Simulation summary

NiCu3 (space group Pm-3m) by r²SCAN → formation energy 0.03 eV per atom
ordered PtSe0.5S0.5 (space group P-4) by HSE → formation energy -0.51 eV per atom
Ti2Nb3O7(PO4)3 (space group P2/c) by r²SCAN → formation energy -2.77 eV per atom
CaMgS2 (space group I4_1/amd) by r²SCAN → formation energy -2.02 eV per atom
LaGdAl2O6 (space group R32) by r²SCAN → formation energy -3.58 eV per atom
CdAl2SiSb4 (space group I-42m) by r2SCAN+rVV10 → formation energy -0.09 eV per atom
Cu2SiSeS2 (space group Cmc2_1) by HSE06+D3 → formation energy -0.51 eV per atom
Mg3Ni20As6 (space group Fm-3m) by r²SCAN → formation energy -0.17 eV per atom